When the (310) surface of OsAlSb [Cmce] is calculated with r2SCAN+rVV10, the surface energy is 1.1 J m⁻².
When Ag16CdIn15Se16S15At [P1] is calculated with HSEsol, the magnetization M is 0.0 μB per atom.
We ran DFT-r2SCAN on Y2Zr5N8 [C2/m] and found that its average volume per atom is 13 A^3/atom.
We ran r2SCAN+rVV10, against HSE06's band edges on H in an interstitial position in CuAu2TaTe4 [P-42m] and found that its donor energy level below the bottom of the conduction band is 1.23 eV, its acceptor level position above E_v is 0.37 eV, its trap depth of the deepest defect level, relative to the nearest band edge is 0.37 eV and its H⁺ interstitial formation energy at the valence band edge is 1.62 eV.
We ran a learned potential, on slabs that it relaxed and DFT didn't on Pr2TeSe2 [Pnma] and found that its area-weighted surface energy of the Wulff shape (MLIP-relaxed slabs, no DFT relaxation) is 0.78 J m⁻², its relative area of the predominant {hkl} family on the equilibrium crystal shape (ECS), from MLIP-optimized slabs without DFT reoptimization is 23 %, its Wulff shape flatness (MLIP-relaxed slabs, no DFT relaxation) is 1.03, its Wulff shape elongation (MLIP-relaxed slabs, no DFT relaxation) is 1.01 and its sphericity Ψ of the Wulff construction from slabs optimized with a machine-learned interatomic potential and not with DFT is 0.94.
We ran DFT-r2SCAN on FeWN2 [P63/mmc] and found that its density is 11.36 g cm⁻³, its crystal binding energy relative to isolated atoms is 5.88 eV/atom and its total density of states (TDOS) at E_F is 0.223 per eV per atom.
When ScClF2 [P4/mmm] is calculated with HSE06+D3, the theoretical bandgap energy is 5.9 eV.
When BaMgVN3 [Cmcm] is calculated with DFT-r2SCAN, the density is 5.11 g cm⁻³, the energy above the convex hull of competing phases is 176 meV per atom and the crystal binding energy relative to isolated atoms is 4.85 eV/atom.
We ran DFT-r2SCAN on VFe3B4 [P-4m2] and found that its maximum magnetic moment on an individual atom is 2.18 μ_B, its saturation magnetic polarisation J_s is 1.09 T, its Fermi-level spin polarization magnitude is 36 % and its lowest energy among non-FM spin configurations, referenced to FM is 6 meV per magnetic atom.
We ran DFT-r2SCAN on CuScHf2N4 [Cmmm] and found that its bulk elastic modulus is 221 GPa.
When Nb2WRe5N12 [Amm2] is calculated with DFT-r2SCAN, the bulk elastic modulus is 250 GPa.
When the (010) face of orthorhombic BeSiN2 [Pna21] is calculated with DFT-r2SCAN, the surface energy is 2.6 J m⁻².